crystal  space group  system  theory  remark  result
tetragonal NiCo2S4  I41/amd, #141  neutral sulfur vacancy defect (Vac_S), calculated in a cell of 28 atoms  DFT-PBEsol  -  density of electronic states g(E) within roughly 0.4 eV on either side of the Fermi level 0.647 states/eV per atom
fcc Mg  -  neutral lattice vacancy (Vac_Mg), calculated in a cell of 27 atoms  r²SCAN+D3(BJ)  -  density of electronic states g(E) within roughly 0.4 eV on either side of the Fermi level 0.464 states/eV per atom
cubic Sc4Co7Ge6  Im-3m, #229  -  DFT-r2SCAN  -  density of electronic states g(E) within roughly 0.4 eV on either side of the Fermi level 0.545 states/eV per atom
monoclinic WMo2Pt6  C2/m, #12  -  DFT-PBEsol  -  density of electronic states g(E) within roughly 0.4 eV on either side of the Fermi level 0.553 states/eV per atom
hexagonal WN  P63mc, #186  neutral tungsten vacancy defect (Vac_W), calculated in a cell of 36 atoms  DFT-PBEsol  -  density of electronic states g(E) within roughly 0.4 eV on either side of the Fermi level 0.582 states/eV per atom
hexagonal RuIr  P-6m2, #187  -  DFT-PBEsol  -  density of electronic states g(E) within roughly 0.4 eV on either side of the Fermi level 0.947 states/eV per atom
NbC  P63/mmc  neutral H interstitial, 36-atom cell  DFT-PBE  -  density of electronic states g(E) within roughly 0.4 eV on either side of the Fermi level 0.452 states/eV per atom
tetragonal ordered Rb0.25K0.75Bi2  P-4m2, #115  -  DFT-PBEsol  doubtful  density of electronic states g(E) within roughly 0.4 eV on either side of the Fermi level 0.489 states/eV per atom
Ni2In3  P-3m1  -  DFT-r2SCAN  -  density of electronic states g(E) within roughly 0.4 eV on either side of the Fermi level 0.327 states/eV per atom
triclinic NbW3S2Se6  P1, #1  neutral oxygen at an interstitial site (O_i), calculated in a cell of 24 atoms  DFT-r2SCAN  doubtful  density of electronic states g(E) within roughly 0.4 eV on either side of the Fermi level 0.284 states/eV per atom
MgCuAl2  Cmcm  Co substituting for Cu, 1 in 8  DFT-PBEsol  -  density of electronic states g(E) within roughly 0.4 eV on either side of the Fermi level 0.315 states/eV per atom
TiN  -  -  DFT-r2SCAN  -  density of electronic states g(E) within roughly 0.4 eV on either side of the Fermi level 0.412 states/eV per atom
HfZrMo2Si2  Pmc21  neutral Hf-on-Zr antisite, 24-atom cell  DFT-r2SCAN  -  density of electronic states g(E) within roughly 0.4 eV on either side of the Fermi level 0.419 states/eV per atom
monoclinic Ni2Al5  C2/m, #12  neutral aluminum vacancy defect (Vac_Al) (next to 10 Al and 2 Ni), calculated in a cell of 28 atoms  TPSS  -  density of electronic states g(E) within roughly 0.4 eV on either side of the Fermi level 0.362 states/eV per atom
rhombohedral Al4HfZrC5  R3m, #160  -  DFT-PBEsol  -  density of electronic states g(E) within roughly 0.4 eV on either side of the Fermi level 0.159 states/eV per atom
monoclinic ordered Hf0.25Zr0.5Ti0.25N  P2/m, #10  chlorine substituting for nitrogen (Cl_N) (next to 2 Hf, 1 Ti and 3 Zr), 1 of 16 replaced  optB88-vdW  -  density of electronic states g(E) within roughly 0.4 eV on either side of the Fermi level 0.363 states/eV per atom
tetragonal Si2CGe  P-4m2, #115  nitrogen substituting for carbon (N_C), 1 of 8 replaced  DFT (LDA)  -  density of electronic states g(E) within roughly 0.4 eV on either side of the Fermi level 0.186 states/eV per atom
VReB4  P-6m2  neutral B vacancy (site 1 of 2), 24-atom cell  DFT-PBEsol  -  density of electronic states g(E) within roughly 0.4 eV on either side of the Fermi level 0.354 states/eV per atom
fluorite-type PtSn2  Fm-3m  -  DFT-PBE  -  density of electronic states g(E) within roughly 0.4 eV on either side of the Fermi level 0.372 states/eV per atom
hexagonal ordered Hf0.5Zr0.5NiAl  P-62m, #189  neutral zirconium vacancy defect (Vac_Zr), calculated in a cell of 36 atoms  DFT-PBE  -  density of electronic states g(E) within roughly 0.4 eV on either side of the Fermi level 0.576 states/eV per atom
tetragonal ordered Sn0.25Si0.25Ge0.5  P-4m2, #115  -  DFT (LDA)  -  density of electronic states g(E) within roughly 0.4 eV on either side of the Fermi level 0.069 states/eV per atom
rhombohedral Hf2Ti2C3N  R-3m, #166  niobium substituting for titanium (Nb_Ti), 1 of 8 replaced  DFT-PBE  -  density of electronic states g(E) within roughly 0.4 eV on either side of the Fermi level 0.185 states/eV per atom
monoclinic HfTa4C5  C2/m, #12  neutral carbon vacancy defect (Vac_C) (next to 6 Ta), calculated in a cell of 30 atoms  DFT-PBE  -  density of electronic states g(E) within roughly 0.4 eV on either side of the Fermi level 0.292 states/eV per atom
orthorhombic Fe3PtPdNi  Amm2, #38  ruthenium substituting for iron (Ru_Fe) (next to 4 Fe, 2 Ni, 2 Pd and 4 Pt), 1 of 18 replaced  DFT-r2SCAN  -  density of electronic states g(E) within roughly 0.4 eV on either side of the Fermi level 0.572 states/eV per atom; spin polarization P close to the Fermi level -45.79 %; net magnetic moment of the simulation cell (spin only) 60.56 μB; maximum site-projected spin moment 3.158 μB